Simulation summary

Calculations on CuPd₂Sc₃ (space group P3̄m1) (at the lattice parameters of Sc₃Au₂Cu) with r²SCAN yield a DOS near E_F (about ±0.4 eV) of 0.692 states/eV per atom, an arithmetic mean of the Voigt and Reuss shear moduli of 32.90 GPa, a Hill-averaged Young's modulus of 87.59 GPa, an elastic constant C11 of 132.0 GPa, an elastic constant C12 of 65.33 GPa and an elastic constant C13 of 62.84 GPa.

With r²SCAN, we obtain for HfSe₆Te₂Zr₃ (space group P3m1) (at 4.5 GPa) a DOS near E_F (about ±0.4 eV) of 0.200 states/eV per atom.

Calculations on In2B4PSb5 (space group P3m1) (-0.75% biaxial strain in the (0001) plane) with rev-vdW-DF2 yield a DOS near E_F (about ±0.4 eV) of 0.342 states/eV per atom and an average in-plane normal stress (+ tensile, − compressive) of -0.907 GPa.

Calculations on IrLa₄O₇ (space group C2/m) (uniaxial strain ε = -4.5% along [010]) with vdW-DF-C09 yield a DOS near E_F (about ±0.4 eV) of 0.118 states/eV per atom.

With r²SCAN, we obtain for Ni₆Rh₃TaV₂ (space group C2/m) (+4.5% (100) biaxial strain) a DOS near E_F (about ±0.4 eV) of 0.943 states/eV per atom, an elastic strain energy of 65.29 meV per atom and an average in-plane normal stress (+ tensile, − compressive) of 17.47 GPa.

With GGA-PBEsol, we obtain for Sc2W2BC2 (space group P1) (+1.6% biaxial strain in the (001) plane, other dimensions held) a DOS near E_F (about ±0.4 eV) of 0.441 states/eV per atom, an elastic strain energy of 9.317 meV per atom and an average in-plane normal stress (+ tensile, − compressive) of 6.855 GPa.

Calculations on ThRhAs (space group P-43m) with AM05 yield a DOS near E_F (about ±0.4 eV) of 0.944 states/eV per atom.

Calculations on Ge₃Y (space group I4/mmm) with HISS yield a DOS near E_F (about ±0.4 eV) of 0.346 states/eV per atom.

With GGA-PBEsol, we obtain for Au₅BaMg₅Sr (space group Pmmm) a DOS near E_F (about ±0.4 eV) of 0.452 states/eV per atom.

Calculations on C₃Pb₇Si₄ (space group R3m) with r²SCAN yield a DOS near E_F (about ±0.4 eV) of 0.285 states/eV per atom.

Calculations on Al₆Fe₅Mn (space group P4/mmm) (under +1.12% shear between [110] and [001]) with rMS-RPBEl yield a DOS near E_F (about ±0.4 eV) of 0.934 states/eV per atom, a spin polarization around the Fermi energy of -62.14 % and a maximum local spin moment of 2.386 Bohr magnetons.

Calculations on FeZn₂ (space group I4/mmm) (magnetic ordering: 120° spiral) with LDA yield a DOS near E_F (about ±0.4 eV) of 0.836 states/eV per atom, a maximum local spin moment of 2.136 Bohr magnetons and an energy referenced to the calculation started from parallel spins of 234.3 meV per Fe atom.

With GGA-PBEsol, we obtain for Ta₇Zn₆ (space group R3̄m) a DOS near E_F (about ±0.4 eV) of 0.501 states/eV per atom.

With GGA-PBEsol, we obtain for Ca₈Mg₅Zn (space group Cmmm) (at 2 GPa) a DOS near E_F (about ±0.4 eV) of 0.788 states/eV per atom.

With GGA-PBEsol, we obtain for AuCu₂GaS₄ (space group C2) a DOS near E_F (about ±0.4 eV) of 0.563 states/eV per atom and a relative energy vs. I4̄2m ordering of -2.238 meV per atom.

With r²SCAN, we obtain for La₂NiSb (space group Pnma) (uniaxial strain ε = +2% along [001]) a DOS near E_F (about ±0.4 eV) of 0.752 states/eV per atom, an elastic strain energy of 1.709 meV per atom and a uniaxial normal stress (compression negative) of 0.936 GPa.